First-principles data

hybrid DFT (HSE06) predicts that Ba3Te2O9 [P63/mmc] has a calculated smallest valence-to-conduction band separation at the same k-point of 4.54 eV and a calculated SOC-corrected band gap of 4.55 eV.

hybrid DFT (HSE06) predicts that Ti2Pb3O7 [I4/mmm] has an electron Fermi-surface complexity factor calculated with the HSE06 hybrid functional of 6, a HSE06 electron effective mass along the lightest direction of 0.47 m_0, a minimum vertical separation between the two lowest conduction bands near the CBM (HSE06) of 0.00 eV, an assured HSE06 conduction-band complexity factor of 6, an assured electron DOS mass m_de calculated with the HSE06 hybrid functional of 2.33 m_0 and a min[E_CB2(k) − E_CB1(k)] for k near the CBM (HSE06, up to 5 eV) of 0.00 eV.